Calculated properties

With DFT-r2SCAN, we obtain for PuPt4Ag in F-43m an average volume of plutonium atoms by Bader partitioning of 18.5 Å^3, an average volume of platinum atoms by Bader partitioning of 18.1 Å^3 and an average volume of silver atoms by Bader partitioning of 17.4 Å^3.
Calculations on Ag6Al4Y in P-6m2 with DFT-r2SCAN yield an average volume of yttrium atoms by Bader partitioning of 17.7 Å^3, an average volume of silver atoms by Bader partitioning of 22.7 Å^3 and an average volume of aluminum atoms by Bader partitioning of 11.4 Å^3.
Calculations on C9H9F3N4O4 in P-1 with r2SCAN+rVV10 yield an average volume of carbon atoms by Bader partitioning of 6.5 Å^3, an average volume of hydrogen atoms by Bader partitioning of 4.8 Å^3, an average volume of oxygen atoms by Bader partitioning of 17.4 Å^3, an average volume of nitrogen atoms by Bader partitioning of 12.1 Å^3 and an average volume of fluorine atoms by Bader partitioning of 14.8 Å^3.
With DFT-r2SCAN, we obtain for Au2La8Pt in C2/m an average volume of lanthanum atoms by Bader partitioning of 28.8 Å^3, an average volume of platinum atoms by Bader partitioning of 37.1 Å^3 and an average volume of gold atoms by Bader partitioning of 36.1 Å^3.
Calculations on Fe4Rh in I4/mmm with DFT-r2SCAN yield an average volume of iron atoms by Bader partitioning of 11.5 Å^3 and an average volume of rhodium atoms by Bader partitioning of 16.2 Å^3.
With DFT-r2SCAN, we obtain for ClCrLuO4 in C2/m an average volume of lutetium atoms by Bader partitioning of 11.8 Å^3, an average volume of chromium atoms by Bader partitioning of 7.1 Å^3, an average volume of chlorine atoms by Bader partitioning of 28.1 Å^3 and an average volume of oxygen atoms by Bader partitioning of 15.0 Å^3.
Calculations on Hg3In2S6 in R3 with r2SCAN+rVV10 yield an average volume of mercury atoms by Bader partitioning of 24.2 Å^3, an average volume of indium atoms by Bader partitioning of 19.2 Å^3 and an average volume of sulfur atoms by Bader partitioning of 28.6 Å^3.
With DFT-r2SCAN, we obtain for CdO7S2 in P21/c an average volume of cadmium atoms by Bader partitioning of 14.3 Å^3, an average volume of sulfur atoms by Bader partitioning of 3.7 Å^3 and an average volume of oxygen atoms by Bader partitioning of 16.3 Å^3.
Calculations on CuLaS2SrTe in Cmcm with r2SCAN+rVV10 yield an average volume of strontium atoms by Bader partitioning of 20.2 Å^3, an average volume of lanthanum atoms by Bader partitioning of 21.6 Å^3, an average volume of copper atoms by Bader partitioning of 14.8 Å^3, an average volume of tellurium atoms by Bader partitioning of 42.1 Å^3 and an average volume of sulfur atoms by Bader partitioning of 33.4 Å^3.
Calculations on AgLiNa2Se2 in Ibam with DFT-r2SCAN yield an average volume of sodium atoms by Bader partitioning of 9.9 Å^3, an average volume of lithium atoms by Bader partitioning of 3.6 Å^3, an average volume of silver atoms by Bader partitioning of 21.2 Å^3 and an average volume of selenium atoms by Bader partitioning of 40.2 Å^3.
Calculations on Ba3MoNb2O9 in P-3m1 with r2SCAN+U yield an average volume of barium atoms by Bader partitioning of 21.4 Å^3, an average volume of niobium atoms by Bader partitioning of 9.4 Å^3, an average volume of molybdenum atoms by Bader partitioning of 11.8 Å^3 and an average volume of oxygen atoms by Bader partitioning of 12.6 Å^3.
Calculations on La2SnCl2 in P-3m1 with r2SCAN+rVV10 yield an average volume of lanthanum atoms by Bader partitioning of 24.0 Å^3, an average volume of tin atoms by Bader partitioning of 45.8 Å^3 and an average volume of chlorine atoms by Bader partitioning of 29.1 Å^3.
With DFT-r2SCAN, we obtain for CaAl3 in R-3m an average volume of calcium atoms by Bader partitioning of 14.7 Å^3 and an average volume of aluminum atoms by Bader partitioning of 22.2 Å^3.
Calculations on C9H8ClCoN3O3 in Cc with r2SCAN+rVV10 yield an average volume of cobalt atoms by Bader partitioning of 9.4 Å^3, an average volume of carbon atoms by Bader partitioning of 9.3 Å^3, an average volume of oxygen atoms by Bader partitioning of 16.2 Å^3, an average volume of nitrogen atoms by Bader partitioning of 12.3 Å^3, an average volume of hydrogen atoms by Bader partitioning of 5.0 Å^3 and an average volume of chlorine atoms by Bader partitioning of 32.9 Å^3.
With DFT-r2SCAN, we obtain for FeNiScSi2 in I-4m2 an average volume of scandium atoms by Bader partitioning of 11.0 Å^3, an average volume of iron atoms by Bader partitioning of 13.5 Å^3, an average volume of nickel atoms by Bader partitioning of 13.9 Å^3 and an average volume of silicon atoms by Bader partitioning of 15.6 Å^3.
Calculations on Cl6MgPbRb in P-31c with r2SCAN+rVV10 yield an average volume of rubidium atoms by Bader partitioning of 29.0 Å^3, an average volume of lead atoms by Bader partitioning of 20.3 Å^3, an average volume of magnesium atoms by Bader partitioning of 5.5 Å^3 and an average volume of chlorine atoms by Bader partitioning of 34.6 Å^3.